DFT results

β-Si3N4(0001) with surface densities of 6.0 nm⁻² for NH2 and 6.0 nm⁻² for NH, band of the Si-N stretch of NH2 bonded to Si (mixed with the motion of the slab's own bonds; 3 modes per cell) at the reacting site before the step N-H* + Hf(OMe)4 → N-Hf(OMe)3* + MeOH, 1.5 nm² cell
functional: r²SCAN+rVV10
remark: not checked against measurements
surface-normal component of the infrared intensity per cell: 65 km/mol